Calculated properties

| compound | symmetry | functional | result |
|---|---|---|---|
| LuThPt$_2$ | P-1 | r2SCAN | theoretical density 14.57 g/cc; atomization energy per atom 6.76 eV per atom; density of states at the Fermi energy 0.666 per eV per atom |
| RbF·2H$_2$O | Fmm2 | r2SCAN | theoretical density 2.63 g/cc; energy relative to the most stable decomposition products 15 meV/atom; atomization energy per atom 3.58 eV per atom |